First-principles data

ZnAlSbTe [R3m]
functional: DFT (r2SCAN)
smallest commensurate supercell area on Si(001) with at most 2% strain: 74 Å²
ε_misfit on Si(001) (best simple lattice match): 11.5 %